r2SCAN predicts that Sn at the Σ11 (113)[1-10] symmetric tilt grain boundary of fcc Rh (one solute atom per 0.84 nm²) (remark: not checked against measurements) has a free-surface segregation energy, ΔE_seg^FS, relative to substitutional solute in bulk Rh, for the lowest-energy site on either fracture surface (negative = segregation favored) of -1.62 eV.
r2SCAN gives Cl at the Rh(111)/β-Si3N4(0001) coincidence interface (one solute atom per 1.56 nm², matched at 25:3 surface cells, rotated by 30°, Si3N4 strained by 2% and 2%) (remark: not checked against measurements; an idealized interface, with no sites tried inside the Si3N4; the host has moments that may be an artifact; may not be fully relaxed; includes a transfer of charge that parted faces wouldn't have) a ΔE_seg^s, bulk Rh substitutional site → Si3N4 fracture surface (negative if segregation is favored) of -4.79 eV.